First-principles data

InGaZnO4 (amorphous, quench rate = 270 K/ps), O atom (neighbours Ga at 1.88 Å (which has 4 O), In at 2.18 Å (6 O), In at 2.26 Å (5 O), In at 2.29 Å (5 O); 2.72 Å from the defect) at an O vacancy (charge 0; the missing O was bonded to 2 In and 2 Zn; nearest metals Zn at 1.5 Å, Zn at 1.9 Å, In at 1.9 Å, In at 2.4 Å and Ga at 3.5 Å) / r2SCAN (remark: such values missed their lab check; a learned potential made the glass) / oxygen-17 quadrupolar coupling C_Q 2.94 MHz / electric field gradient asymmetry parameter 0.54